DFT results

compound; system; functional; remark; charge state stable throughout the band gap of amorphous InGaZnO4 [e]
oxygen vacancy with incorporated chlorine near the interface between amorphous SiO2 and the amorphous InGaZnO4 beneath it; 0.3 Å from interface 1 on the amorphous SiO2 side; HISS; "one site in one model; shallow levels aren't counted"; 1